Computed values

Sr2SnO4 (P42/ncm) by r2SCAN, averaged at 300 K, over all directions → ⟨mh*⟩ 4.98 m_e
Ga1 In1 Te1 (017) (No. 74) by r²SCAN (remark: perhaps lowered by a distortion) → surface energy σ 0.27 J/m²
Zr3Te4S2 (P3m1) by r²SCAN → mass density 5.27 g/cc, energy above the convex hull of competing phases 12 meV/atom, crystal binding energy relative to isolated atoms 4.86 eV per atom, total density of states (TDOS) at EF 0.11 per eV per atom
Rh2 W1 Zn1 (No. 225) by PBEsol → magnetization M 0.00 μ_B/atom
Al22 Mg7 O40 (No. 8) by AMSET (on r2SCAN's bands) → electron mobility in the photodiode 129.2 cm²/(V s), mobility μp of holes in the photodiode material 9.3 cm²/(V s)
LaFe2P2 (I4/mmm) by r²SCAN → mass density 6.15 g/cc, energy above the convex hull of competing phases 7 meV/atom, crystal binding energy relative to isolated atoms 4.93 eV per atom, total density of states (TDOS) at EF 0.42 per eV per atom
Al2AsP (I-42d) by r2SCAN+rVV10 → mass density 3.08 g/cc, energy above the convex hull of competing phases 3 meV/atom, crystal binding energy relative to isolated atoms 4.19 eV per atom
pyrite-type ZnSe2 by r2SCAN+rVV10, from the elastic constants → longitudinal sound velocity vl (polycrystalline average) 4.37 km s⁻¹, S-wave velocity VS of the polycrystalline aggregate 2.35 km s⁻¹, θD from the elastic constants Cij 282 K
Hf1 Pt1 (No. 164), spin polarisation off by r²SCAN → formation energy -1.05 eV per atom [measured: Hf1 Pt1 (phase not stated): formation enthalpy = -226.7 kJ/mol (crystal structure not reported)]
κ-phase Hf9W4Co (10-11), spin polarisation off by r²SCAN → surface energy σ 2.39 J/m²
In2 Sn1 Ti5 (No. 139) by r²SCAN → ωp,mid/ωp,max (principal values) 1, solar absorptance αs (flat surface) 44 %, visible light transmittance of a film 10 nm thick 25 %, plasmonic figure of merit −ε′/ε″ at 633 nm 0.00, R at 633 nm 54 %, ΔR between polarizations at 633 nm 1 points
N5 Nb4 (No. 87) by PBEsol → ωln 24.5 meV, λL (clean limit) 51 nm, ξ_clean 67 nm, Fermi-surface variation of the superconducting energy gap Δ 42 %, λep⟨(ħω)²⟩ 942 meV²